DFT results

With r²SCAN+rVV10//rev-vdW-DF2, we obtain for Si3H8 adsorbed on Co/Si-terminated CoSi(100) precovered with 2.6 acac per nm² (1.56 nm² cell, acac: acetylacetonate) (remark: the same calculation in rev-vdW-DF2 missed its lab check on clean surfaces; an adsorbate has partly split; it may split as it lands; the slab's lower magnetic state isn't used) an E_ads (negative if bound) of -1.93 eV.

With optB88-vdW//rev-vdW-DF2, we obtain for AlI3 adsorbed on Al-terminated γ-TiAl(110) precovered with 17.5 Al per nm² (1.37 nm² cell) (remark: the same calculation in rev-vdW-DF2 missed its lab check on clean surfaces) an E_ads (negative if bound) of -1.89 eV.

With rev-vdW-DF2, we obtain for MoO2 adsorbed on Si-terminated Mo3Si(110) precovered with 8.9 O per nm² (1.35 nm² cell) (remark: this method missed its lab check on clean surfaces; the surface itself rearranges; the layer rearranges into a lower form than its reference; the layer has a lower arrangement that the search missed) an E_ads (negative if bound) of -5.87 eV and an E_ads − E_ads(clean surface), positive if weaker of -0.04 eV.

Calculations on PH3 adsorbate on Si(111) with a complete Si–OH termination layer (coverage 0.87 per nm², intact) with ωB97M-V//r²SCAN+rVV10 (remark: not checked against measurements; an idealized termination) yield an adsorption energy E_ads (negative = exothermic) of -0.29 eV.